{"formula": "amorphous In-Ga oxide (In:Ga = 1:5)", "case": "In atom (bonded to 6 O; 3.60 Å from the defect) at interstitial H (charge -1; as H on metal; nearest metals Ga at 1.5 Å, In at 2.3 Å, Ga at 2.3 Å, Ga at 3.5 Å and Ga at 3.5 Å)", "xc": "r2SCAN", "remark": "such values missed their lab check, which had only other elements; a learned potential made the glass; usually not the lowest form at this charge; includes a lasting rearrangement of the glass", "¹¹⁵In quadrupolar coupling constant C_Q [MHz]": 254, "electric field gradient asymmetry parameter": 0.55}
{"formula": "wurtzite AlN", "sg": "P63mc", "case": "Si on Al's site next to Zr on Al's site, charge 0, spin 1, about C1 symmetry, nucleus: Al with 4 N at 1.84 to 1.90 Å, 3.22 Å from the atom with the most spin", "xc": "DD-PBE0 on HSE06 geometries", "remark": "the isotropic part lacks core polarization", "²⁷Al Fermi contact coupling A_iso [MHz]": 11.4, "²⁷Al anisotropic hyperfine constant b (A∥ = a + 2b) [MHz]": 0.78}
{"formula": "bare In0.5Ga0.5As(110)", "case": "I atom (in H2ISi; bonded to Si) of reacted SiH2I2 (split into H2ISi (on As) and I (on In)), coverage 0.69 per nm²", "xc": "r2SCAN+rVV10", "remark": "the alloy is an ordered stand-in; other products may be lower", "r(I-Si) [Å]": 2.50, "height above the topmost non-hydrogen atom of the adsorbate-free surface [Å]": 1.8}
{"formula": "monoclinic ZrO2", "sg": "P21/c", "case": "Ti on Zr's site next to Y on Zr's site, charge -1, atom: Ti with 7 O at 1.82 to 2.54 Å, part of the defect", "xc": "HSE06 ΔSCF on r2SCAN geometries", "remark": "such values missed their lab check, which had only other elements", "Ti 2p XPS chemical shift vs. Ti on the Zr site (q = 0) [eV]": -0.25}